Calculations on NpPt (Cmcm) with DFT-LDA yield a magnetic moment of 1.9 μB/atom.
With BEEF-vdW, we obtain for MgCuZn₂O₄ (I-42m) (at 2 GPa) a magnetic moment of 0.1 μB/atom.